When Ga5As4Sb in Imm2 is calculated with DFT-r2SCAN, the lattice parameter along the a axis is 4.078 Å, the lattice parameter b is 20.37 Å, the cell length c is 5.751 Å, the crystallographic density D$_{x}$ is 5.353 g/cm³ and the mean nearest-neighbor separation is 2.471 Å.